Simulation summary

1. GeSSe, nanosheet: MS2 (remark: doubtful) electron affinity χ 5.82 eV
2. β-AlPt, (001) biaxial strain, ε = -1.5%: r2SCAN mean density of states in a window of roughly ±0.2 eV centred on E_F 0.323 states/eV per atom, strain energy 0.894 meV per atom, mean biaxial stress (tension positive) 0.097 GPa
3. TaTiSr2O6 in P4/mmm, #123: MACE-MPA-0 (machine-learned potential) cell volume per atom 12.9 Å³ per atom
4. cubic WO3, (001) biaxial strain, ε = +2%: PBE0@PBE calculated E_g (direct) 3.663 eV [measured: unstrained WO3 (P21/c): smallest direct gap = 3.5 eV (direct optical gap, photoelectrochemical)]